an antiparallel-stacked bilayer of ZnCl2 in the CdI2 structure on GaS, AbbA AcB configuration (stacking sequence read from the bottom up, capital letters denote anions, lattice-matched by strain) was studied in HSE06-D3(BJ) on r²SCAN+rVV10 geometries (remark: not checked against measurements; sensitive to the layer spacing, which this method didn't relax), where its ΔE vs. AbbA BaC stacking equals 65.55 meV per unit cell.
a bilayer of ZrSSe (Se-Zr-S from the bottom) on GaSe midway between AbbA BaC and AbbA CbA stacking (stacking sequence read from the bottom up, capital letters denote anions, lattice-matched by strain) was studied in DFT (LDA) (remark: not checked against measurements), where its ΔE vs. AbbA BaC stacking equals 3.52 meV per unit cell, its perpendicular distance between facing atomic planes of neighbouring layers equals 3.099 angstrom and its potential step (top vacuum minus bottom vacuum) equals -63.6 mV.